First-principles data

According to r2SCAN+U+rVV10, the thallium iron chloride Tl<sub>5</sub>FeCl<sub>8</sub> (F-43m, No. 216) has an electron density-of-states effective mass of 21 m0, an effective conduction band density of states (300 K) of 2.5e+21 cm^-3, a gap to the next-higher conduction band in the same spin channel of 0.00 eV, a hole effective mass of 3.5 m0, an effective hole mass for density of states calculations of 8.4 m0 and a VB effective density of states at 300 K of 6.1e+20 cm^-3.
At the r2SCAN+rVV10 level, the magnesium indium tin selenide MgIn<sub>4</sub>SnSe<sub>8</sub> (R3m, No. 160) (remark: metallic, and in good metals electrons carry most of the heat) shows a Pugh's ductility index (B/G) of 4.28, a longitudinal sound velocity v<sub>L</sub> of 3.66 km s⁻¹, a shear sound velocity of 1.54 km s⁻¹, an average elastic wave velocity v<sub>m</sub> of 1.75 km s⁻¹, a Debye temperature T<sub>D</sub> of 174 K and a minimum lattice contribution to the thermal conductivity of 0.42 W/(m·K).
According to r2SCAN, the niobium selenide Nb<sub>3</sub>Se<sub>5</sub> (P1, No. 1) has a density of electronic states at ε<sub>F</sub> of 0.10 per eV per atom.
According to r2SCAN+rVV10 shifted to the HSE06 gap, the yttrium bismuth selenide YBiSe<sub>3</sub> (R3m, No. 160) has a real part of the refractive index at 589 nm with the electric field perpendicular to c of 4.08 and a refractive index along the c axis at 589 nm of 3.59.
According to r2SCAN, Zr6MnSe2 (P-62m) has a R at λ = 450 nm of 53 %, a R at λ = 550 nm of 57 %, a R at λ = 633 nm of 57 % and a R at λ = 650 nm of 57 %.
At the r2SCAN level, LaPdCuAu (R3m) shows a color coordinate L* of 78, a CIE a* of 3, a colour coordinate b* of 6 and a chroma in the CIE L*a*b* colour space of 6.
According to r2SCAN, the silver hafnium nitride AgHf<sub>4</sub>N<sub>3</sub> (R-3m, No. 166) has a free-carrier plasma energy without interband screening of 2.68 eV, a minimum unscreened plasma energy over polarizations of 2.15 eV, an energy of the lowest plasmon mode of 14.42 eV, a −ε′/ε″ (633 nm) of 0.56, a solar absorptance α<sub>s</sub> (opaque) of 34 % and a luminous transmittance of a 10 nm thick film of 28 %.
According to r2SCAN+U, CuNpF6 (P-1) has a saturation magnetic polarisation J<sub>s</sub> of 0.20 T.
At the r2SCAN level, RbHS<sub>2</sub>O<sub>7</sub> (P2<sub>1</sub>/c, No. 14) shows a C11 of 23.3 GPa, a C12 of 9.2 GPa, a C13 of 10.2 GPa, a C22 of 23.3 GPa, a C23 of 10.6 GPa and a C33 of 19.7 GPa.
At the HSE06 level, the strontium ytterbium rhodium oxide Sr<sub>3</sub>YbRhO<sub>6</sub> (R-3c, No. 167) shows a calculated bandgap of 3.63 eV.
According to r2SCAN, the lithium gallium germanide LiGaGe (P6<sub>3</sub>mc, No. 186) has a nearest-neighbour bond length d(Ga–Ge) of 2.53 Å and a nearest-neighbour bond length d(Li–Ge) of 2.71 Å.
According to r2SCAN, Cr2Ir3Zn (P4/mmm) has a shear modulus of elasticity of 119 GPa, a modulus of elasticity in tension of 305 GPa, a Poisson ratio (ν) of 0.28, a crystal density of 15.2 g/cm³, a modulus of hydrostatic compression of 233 GPa and an A^U of 0.99.
At the r2SCAN level, LaPdAg intermetallic (Pmma, No. 51) shows an average net Bader charge per La atom of 1.54 e, an average net Bader charge per Pd atom of -0.97 e and an average net Bader charge per Ag atom of -0.57 e.
At the r2SCAN level, Cu4Ag2Au5 (C2/m) shows a worst-axis resistivity scaling figure of merit ρ<sub>0</sub> × λ of 10.4 ×10⁻¹⁶ Ω m².
According to r2SCAN, the yttrium tin antimonide Y<sub>10</sub>Sn<sub>3</sub>Sb<sub>3</sub> (P-62m, No. 189) has a color coordinate L* of 71, a CIE a* of 4, a colour coordinate b* of -1 and a chroma in the CIE L*a*b* colour space of 4.
According to r2SCAN, Ba<sub>3</sub>RhZn<sub>3</sub> intermetallic (C2/m, No. 12) has a Rh-site V<sub>zz</sub> of -4.51 ×10²¹ V/m² and a quadrupole asymmetry parameter for rhodium of 0.72.
According to r2SCAN, Sc<sub>6</sub>Te<sub>2</sub>S (C2/m, No. 12) has a bulk modulus K of 77 GPa.
According to r2SCAN, bcc Th has a reflectance dip wavelength of 610 nm and a dip reflectance of 73 %.
At the r2SCAN+U+rVV10 level, beta-TiCl3 (P63/mcm) shows a nearest-neighbour bond length d(Ti–Cl) of 2.43 Å.
At the r2SCAN level, TiMnRhGe (F-43m) shows a C11 of 377 GPa, a C12 of 145 GPa and a C44 of 117 GPa.
According to r2SCAN+rVV10, Ba8IrAg2 (C2/m) has a calculated SOC-corrected band gap of 0.00 eV.
At the r2SCAN level, GeOSe (I212121) shows an electron occupation of the 4s subshell per germanium atom of 0.9, a mean energy of the filled germanium 4s states measured from the valence band edge of -8.92 eV, an electron occupation of the 4p subshell per germanium atom of 1.3, a mean energy of the filled germanium 4p states measured from the valence band edge of -4.51 eV, an electron occupation of the 2p subshell per oxygen atom of 5.0 and a mean energy of the filled oxygen 2p states measured from the valence band edge of -3.95 eV.
At the r2SCAN level, the barium strontium zirconium oxide BaSrZr<sub>2</sub>O<sub>6</sub> (Cmmm, No. 65) shows a Ba-site V<sub>zz</sub> of 9.93 ×10²¹ V/m², a quadrupole asymmetry parameter for barium of 0.22, a magnitude of the Ba quadrupole coupling constant of 56.7 MHz, a Ba NQR frequency ν<sub>NQR</sub> (highest line) of 28.6 MHz, a Sr-site V<sub>zz</sub> of 5.51 ×10²¹ V/m² and a quadrupole asymmetry parameter for strontium of 0.28.
According to r2SCAN+rVV10, the cesium potassium sodium sulfide CsKNa<sub>2</sub>S<sub>2</sub> (P4mm, No. 99) has an electron effective mass of 0.32 m0.